First-principles data

With r2SCAN, we obtain for Hf2Au3Cu(110) surface (No. 99) (t_film = 7.4 Å) an E_surf of 1.30 J/m².
Calculations on a sheet of PtV2Te6 (No. 12) (1L) with HSE06+D3(BJ) yield a vacuum work function of 5.35 eV.
Calculations on a neutral carbon vacancy (V_C) (site 1 of 3) in Ti6Cr2C3N5 (No. 1) (vs. pure elements, 32 atoms/cell) with vdW-DF2 (remark: doubtful: it includes the strain energy of another functional's geometry) yield a ΔEf of 0.90 eV.
Calculations on Ga4BNP4(010) surface (No. 8) (t_film = 5.4 Å) with HSE03 yield a calculated band gap Eg of 0.94 eV.
Calculations on WRh3Al2 (No. 123) with PBEsol yield a formation enthalpy of -0.76 eV atom⁻¹.
Calculations on MnFe5Ni4 (No. 47) with r2SCAN (remark: doubtful) yield a compression modulus of 173 GPa.
With HISS, we obtain for tantalum on the titanium site (Ta_Ti) in D019 Ti3In (site fraction 1/18) an electronic DOS in a window of about ±0.4 eV centered on the Fermi energy of 0.593 states/eV per atom.
Calculations on Na3Ca2BiO6(001) surface (No. 70) (t_film = 14.9 Å) with LAK (remark: doubtful: it includes the strain energy of another functional's geometry) yield an E_surf of 1.12 J/m².
With PBEsol, we obtain for potassium on the lanthanum site (K_La) in La2Fe2Al2C (No. 12) (site fraction 1/8) a substitutional energy of 3.01 eV.
With PBEsol, we obtain for Ti2Nb3N5(001) surface (No. 12) (t_film = 4.8 Å) an electronic DOS in a window of about ±0.2 eV centered on the Fermi energy of 0.512 states/eV per atom.
Calculations on Na2Cu2ZrS4(001) surface (No. 12) (t_film = 13.0 Å) with mBEEF yield an EA of 2.57 eV.
Calculations on W2Mo2Si6GeC9 (No. 6) (near configuration) with r2SCAN yield a minimum distance between the two germanium atoms of 3.103 Å.
With r2SCAN, we obtain for Ru2NiAl2 (No. 107) an electronic DOS in a window of about ±0.4 eV centered on the Fermi energy of 1.000 states/eV per atom.
With r2SCAN, we obtain for gold on the cobalt site (Au_Co) (next to 4 Co, 4 Pd and 4 Pt) in Co5Pt3Pd2 (No. 123) (doped with 20% gold) an electronic DOS in a window of about ±0.4 eV centered on the Fermi energy of 0.800 states/eV per atom, a spin polarization around the Fermi energy of -62.76 %, a total magnetic moment per cell of 9.906 Bohr magnetons and a maximum site-projected spin moment of 2.199 Bohr magnetons.
With rVV10, we obtain for a sheet of CaOCl (No. 12) (thickness of 2 layers) an EA of 4.88 eV.
Calculations on a neutral copper vacancy (V_Cu) (site 3 of 5) in Pt2NiAgCu8 (No. 10) (24-atom simulation cell) with r2SCAN yield a mean outward displacement of first-shell atoms from the defect site of -0.019 Å and a maximum atomic displacement in the host lattice of 0.082 Å.
Calculations on a neutral gallium vacancy (V_Ga) (site 1 of 3) in Co6Ga5Ge (No. 65) (36-atom simulation cell) with PBEsol+DMFT yield a max. long-lived d moment (PM state) of 0.244 Bohr magnetons and an instantaneous d-shell moment (maximum over sites) of 1.393 Bohr magnetons.
With PBEsol, we obtain for CdZn2S2Se (No. 160) a V/N of 21.9 Å3/atom.
With HSE06, we obtain for selenium on the oxygen site (Se_O) (site 2 of 2) in orthorhombic perovskite scandium aluminate (site fraction 1/24) a substitutional energy of 7.54 eV.
Calculations on Re at the Sn position in Sn6SiO8 (F-43m) (8.33% Re-doped) with HSE06 yield a calculated max. energy gap near EF of 0.753 eV, a calculated energy of the lowest unoccupied state relative to the highest occupied state of 0.753 eV, a total magnetic moment per cell of 1 Bohr magnetons and a maximum site-projected spin moment of 0.957 Bohr magnetons.
Calculations on niobium on the hafnium site (Nb_Hf) in HfTi5AlC3 (No. 160) (site fraction 1/4) with r²SCAN+SOC yield an electronic DOS in a window of about ±0.4 eV centered on the Fermi energy of 0.480 states/eV per atom.
Measurements on bulk BaCrO4 (Pnma) find a band gap of 2.6 eV. Calculations on barium chromate(110) surface (No. 141) (t_film = 5.6 Å) with HSE12 yield a calculated smallest valence-to-conduction band gap at the same k-point of 4.825 eV.
Calculations on CaIr2O6(11-20) surface (No. 162) (t_film = 7.9 Å) with HSE06 yield a calculated band gap Eg of 0.62 eV.
Calculations on Ru2Al3 (No. 139) with mTASK yield an electronic DOS in a window of about ±0.2 eV centered on the Fermi energy of 0.211 states/eV per atom.